Computed values

MgSc2 [P-3m1]; DFT (r2SCAN); states at the Fermi level per eV per atom of its element (Sc 3d) 0.66